La on Zr's site in ZrSiO4 (I41/amd) (charge +1, spin 1, about C1 symmetry) was studied in r2SCAN on HSE06 geometries (remark: the defect's images may have set the spin's place), where its net spin on all the La atoms equals 0.01 electrons, its net spin on all the O atoms equals 2.06 electrons, its net spin on all the Si atoms equals -0.03 electrons and its net spin on all the Zr atoms equals -0.05 electrons.
the gas-phase oxidative addition Ru(Me-amd)2(CO) + HI → RuH(Me-amd)2I(CO) (Me-amd: N,N'-dimethylacetamidinate) was studied in transition-state theory with Eckart tunneling on ωB97M-V//ωB97X-D3(BJ) (remark: this method missed its lab check on rates; in ωB97M-V at 300 °C it's limited by collisions, so only an upper bound; overstated, as the saddle lies below the reactants; may be far slower at low pressure), where its log10 of the rate constant in cm³ molecule⁻¹ s⁻¹ (100 °C, high-pressure limit) equals -9.6, its log10 of the rate constant in cm³ molecule⁻¹ s⁻¹ (200 °C, high-pressure limit) equals -9.6, its log10 of the rate constant in cm³ molecule⁻¹ s⁻¹ (300 °C, high-pressure limit) equals -9.7 and its log10 of the rate constant in cm³ molecule⁻¹ s⁻¹ (400 °C, high-pressure limit) equals -10.0.
Within optB88-vdW on rev-vdW-DF2 geometries, an ordered monolayer of the sulfonic acid C10H5F17O3S (R-SO3H → RSO3* + ½ H2, R = 1H,1H,2H,2H-perfluorodecyl) on pristine TiN(100) (3.74 molecules per nm², 2 per cell) (remark: not checked against measurements; noisy by about 0.05 eV) is found to have a work function of the uncoated surface of 3.19 eV.
Within ωB97M-V/SMD//B3LYP-D4 with no outer waters, the aqueous equilibrium [Cu(C5H7O2)(H2O)] + C5H7O2⁻ ⇌ [Cu(C5H7O2)2]⁻ + H2O (ligand, in any protonation state: acetylacetonate) (remark: this method missed its lab check; the method's mean absolute error on like measurements is 9.3 log units) is found to have a log10 of the binding constant at 25 °C of 5.3 and a standard Gibbs energy of reaction at 25 °C of -30.2 kJ/mol.
the reaction Si3H8* + Cl* → SiH3SiH2SiH2* + HCl* on Ni/Si-terminated NiSi(010) (axes b < a < c) was studied in harmonic transition-state theory on RPBE//rev-vdW-DF2 (remark: an adsorbate has partly split), where its log10 of the backward rate constant in s⁻¹ (300 °C, per site at unit coverages) equals 5.5.
Within ωB97M-V/SMD//B3LYP-D4, the aqueous Si(OH)F$_2$-OSiH$_3$ + OH⁻ reaction (Si–O cleavage, SiO$_2$ cluster model) (4 further explicit waters, etchant at 1 mol/L, associative path) (remark: this method missed its lab check) is found to have a gas-phase electronic part of the Gibbs energy barrier at 25 °C of 54.0 kJ/mol, a continuum solvation part of the Gibbs energy barrier at 25 °C of 14.9 kJ/mol, a zero-point part of the Gibbs energy barrier at 25 °C of -5.9 kJ/mol, a thermal enthalpy part of the Gibbs energy barrier at 25 °C of -2.6 kJ/mol and an entropic (-TΔS) part of the Gibbs energy barrier at 25 °C of 4.0 kJ/mol.
An O atom (bonded to 1 In and 2 Ga; 3.92 Å from the defect) at interstitial H (charge -1; as a hydroxyl; nearest metals Ga at 2.3 Å, Ga at 2.5 Å, In at 2.6 Å, Ga at 2.6 Å and In at 2.9 Å) in amorphous In-Ga oxide (In:Ga = 1:1) was studied in HSE06 on r2SCAN geometries (remark: such values missed their lab check; a learned potential made the glass; metals trap two of the electrons, and in HSE06 such forms are almost never as stable as charge +1; includes a lasting rearrangement of the glass), where its quadrupole coupling C_Q of ¹⁷O equals 3.10 MHz.
an As dangling bond (backed by one Al, one Ga and one In) near the interface of Al$_2$O$_3$ on As-terminated In$_{0.5}$Ga$_{0.5}$As(001) (1.1 Å into the In0.5Ga0.5As from interface 1, the upper As-terminated (001) face of In0.5Ga0.5As against Al2O3, total charge 0, reaction: As-H + H′2 → As-H′ + HH′) was studied in HISS (remark: one path at one site in one model; an end point may not be fully relaxed; not checked against measurements), where its energy of the initial state relative to the neutral passivated site alone and H2 in the gas equals 0.50 eV and its energy of the final state relative to the neutral passivated site alone and H2 in the gas equals 0.50 eV.
the reaction Ir(CH2CHCH2)(CO)3* + O* → Ir(CO)3* + CH2CH(CH2)O* on Ir(211) precovered with 7.7 O per nm² (1.82 nm² cell) was studied in harmonic transition-state theory on r2SCAN+rVV10//rev-vdW-DF2 (remark: the same calculation in rev-vdW-DF2 missed its lab check on clean surfaces' barriers; an adsorbed state may be short-lived; it may split as it lands; an earlier saddle may be higher; may be too fast, as any rise to the separated fragments isn't counted), where its log10 of the forward rate constant in s⁻¹ (200 °C, per site at unit coverages) equals -0.6, its log10 of the forward rate constant in s⁻¹ (300 °C, per site at unit coverages) equals 1.9 and its log10 of the forward rate constant in s⁻¹ (400 °C, per site at unit coverages) equals 3.6.
An O atom (neighbours In at 2.11 Å (which has 6 O), In at 2.13 Å (6 O), In at 2.20 Å (5 O), In at 2.35 Å (6 O); 2.3 Å from the defect) at an O vacancy (charge +2; the missing O was bonded to 4 In; nearest metals In at 2.1 Å, In at 2.3 Å, In at 2.6 Å, In at 2.7 Å and In at 3.3 Å) in In$_2$O$_3$ with an amorphous structure was studied in LAK ΔSCF on r2SCAN geometries (remark: not checked against measurements; a learned potential made the glass; without the cell's charged background, about 0.2 eV higher per unit of positive charge), where its core-level O 1s binding-energy shift (relative to its element's mean in the defect-free film) equals 0.35 eV.
The reaction NH2(surface) + 1/2 Br2(g) → Br(surface) + 1/2 N2(g) + H2(g) on AlN(10$\bar{1}$0) passivated by one NH$_2$ on each outermost Al and one H on each outermost N, after replacing 1.1 NH$_2$ per nm² by Br (0.93 nm² cell) was studied in r2SCAN+rVV10 (remark: not checked against measurements), where its mean reaction energy (from zero up to this coverage) equals -0.50 eV.
Molybdenum on the aluminum site ($\mathrm{Mo_{Al}}$) in sapphire (aluminum(III) oxide) (charge 0, spin 3/2, about C3 symmetry) was studied in HSE06, where its net spin on all the Al atoms equals 0.06 electrons, its net spin on all the Mo atoms equals 2.38 electrons and its net spin on all the O atoms equals 0.56 electrons.
Within PBEsol on r2SCAN+rVV10 geometries, a short-circuited RuAl(001)/Ga$_{0.67}$Sc$_{0.33}$N(0001)/RuAl(001) capacitor with a wurtzite film and Al-terminated electrodes (8 cation planes thick, ordered alloy with zigzag chains of the rarer cation, CsCl-type RuAl strained to fit the film, abrupt single-domain model) (remark: the same calculation in r2SCAN+rVV10 missed its lab check; includes any change in the interface's bonding) is found to have a change in the electron barrier on polarization switching (pointing away from the electrode minus toward it) of 0.19 eV.
Within r²SCAN, RuSi (ruthenium monosilicide) (#221) (in compression along [110], other stresses relaxed) (remark: run without spin, though a magnetic state lies lower at the highest stress) is found to have a transverse strain (along [001], at 0.8% compressive strain) of 0.1 %, a transverse strain (along [001], at 2% compressive strain) of 0.3 %, a transverse strain (along [001], at 4% compressive strain) of 0.7 %, a transverse strain (along [001], at 6% compressive strain) of 1.3 % and a transverse strain (along [001], at 8% compressive strain) of 2.0 %.
an extra Ir atom in amorphous La2Hf2O7 (charge +1, mean over cells) was studied in HSE06 on r2SCAN geometries (remark: not checked against measurements; a learned potential made the glass; a lower path may be missing), where its barrier to migrate 10 Å from its lowest site equals 2.75 eV.
HfO$_2$:Lu (Pca2₁, 6.25% cation-site substitution, 1.56% of O sites vacant for charge balance) ((111) film at 0% biaxial strain, one quasi-random Hf30Lu2O63 cell, uniform polarization reversal with oxygen crossing the cation planes, through Pbcm) was studied in r2SCAN+rVV10 (remark: this method missed its lab check; real films switch at far lower fields), where its intrinsic coercive field from the path's steepest slope (forward) equals 19.6 MV/cm and its intrinsic coercive field from the path's steepest slope (backward) equals 18.4 MV/cm.